Calculated properties

Formula  Symmetry  System  Functional  Remark  Result
Mn<sub>2</sub>CaGe<sub>2</sub>  I4/mmm, no. 139  -  r2SCAN  -  density 5.18 g/cm3; energy relative to the most stable decomposition products -77 meV atom⁻¹; cohesion energy 3.78 eV/atom; D(E<sub>F</sub>) 0.24 per eV per atom
BaTaO3  P63/mmc  -  r2SCAN  -  net magnetic moment μ 0.00 μ_B/atom
Ag4HfTe4  Pbam  -  HSE06  -  calculated band gap 0.40 eV
AlAuTi  P6<sub>3</sub>/mmc, no. 194  (11-24)-oriented surface  r2SCAN  -  surface formation energy 1.61 J m⁻²
GaIr<sub>2</sub>SrSi  I4mm, no. 107  -  r2SCAN  -  net magnetic moment μ 0.00 μ_B/atom
half-Heusler TiRhSb  F-43m  -  the relaxation of a second structure type (r2SCAN)  -  DFT bandgap change ΔE<sub>g</sub> on going to the ZrBeSi-type phase -0.94 eV; volume change on transformation to the ZrBeSi-type structure -10.9 %
ScRbTe<sub>2</sub>  R-3m, no. 166  -  r2SCAN  -  calculated minimum direct band gap 1.66 eV
ZnBaO<sub>2</sub>  P3<sub>1</sub>21, no. 152  -  r2SCAN+rVV10  -  calculated band gap 2.82 eV
Mn2CoSn  Imm2  (010) surface  r2SCAN  -  E<sub>vac</sub> − E<sub>F</sub> 4.40 eV
Co<sub>5</sub>Mn<sub>6</sub>Ge  Pmmm, no. 47  -  r2SCAN  -  heat of formation -0.19 eV/atom
InAsTe3  Cmc21  -  rev-vdW-DF2  -  net magnetic moment μ 0.00 μ_B/atom
Mn3Zn11  Immm  -  r2SCAN  the magnetic order is undecided  highest magnetic moment on any atom 3.87 μB; volume magnetization μ<sub>0M</sub> 0.00 T; magnitude of the spin polarisation P at the Fermi energy 0.00 %; E(lowest non-FM order) − E(FM) -5 meV per magnetic atom
BiNiO3  P21/c  -  r2SCAN  -  incompressibility 148 GPa
ScIn  P4/mmm  -  r2SCAN  -  density 5.96 g/cm3; energy relative to the most stable decomposition products -62 meV atom⁻¹; cohesion energy 3.76 eV/atom; D(E<sub>F</sub>) 0.54 per eV per atom
Li<sub>2</sub>MoP<sub>2</sub>O<sub>8</sub>  P-3, no. 147  -  r2SCAN+U  -  modulus of elasticity in shear 33 GPa; E-modulus 87 GPa
BaSnF6  R-3m  -  AFQMC on the volume (with the RPA's size correction)  -  volume from auxiliary-field quantum Monte Carlo 14.85 Å^3/atom; ΔV/V (AFQMC − DFT) 0.1 %; AFQMC bulk modulus 56 GPa
Hg<sub>2</sub>PdEu  Cmcm, no. 63  -  r2SCAN+rVV10  the magnetic order is undecided  net magnetic moment μ 0.00 μ_B/atom
CaP  P-62m, no. 189  -  HSE06  -  calculated minimum direct band gap 1.74 eV
Cr<sub>2</sub>PdO<sub>6</sub>  Pnnm, no. 58  -  HSE06  -  calculated band gap 2.16 eV
Mg2Co5B4  Pbam  -  r2SCAN  -  modulus of elasticity in shear 124 GPa; E-modulus 310 GPa
defect zinc-blende Si<sub>3</sub>P<sub>4</sub>  -  -  LAK  -  net magnetic moment μ 0.00 μ_B/atom
MgRbBr<sub>3</sub>  P6<sub>3</sub>/mmc, no. 194  -  HSE06  -  calculated minimum direct band gap 5.23 eV
Fe2Ni5Al  P4/mmm  -  r2SCAN  -  net magnetic moment μ 1.02 μ_B/atom
Hf<sub>3</sub>Te<sub>4</sub>  P6<sub>3</sub>/m, no. 176  (12-30)-oriented surface  r2SCAN  perhaps lowered by a distortion  surface formation energy 0.69 J m⁻²